Crystal, Space group, Case, Functional, Remark, Electron effective mass [m_e]
orthorhombic ScZrNO2, "Imma, #74", -, r²SCAN, -, 0.38
C4Cl3CoO4Si, R3, +1.5% uniaxial strain along [11-20], vdW-DF-cx, doubtful, 8.00
Sr2Ta2O7, Cmc21, "+3% biaxial strain in the (001) plane, other dimensions held", r²SCAN, -, 0.81
SrGeF, R-3m, +6.75% shear strain between [1-100] and [11-20], PBEsol+D3, -, 0.07
rhombohedral InSbSe2, "R3m, #160", -, r2SCAN+rVV10, doubtful, 0.22
Al8PAs5Sb2, R3m, -0.5% biaxial strain in the (11-20) plane, r²SCAN, doubtful, 0.35
triclinic C2H7N3O2, "P-1, #2", -, rVV10, -, 3.36
tetragonal CClN, "P4/nmm, #129", -, LDA, -, 1.21
tetragonal GeCO4, "I-4, #82", -, PBEsol, -, 0.64
tetragonal AgAl2AsSe2, "I-4m2, #119", -, HSE06, -, 0.19
SrAuSe2, C2/m, -, r²SCAN, -, 0.21
monoclinic C2H12Ga2N2, "P21/c, #14", at 4 GPa, TM, -, 1.33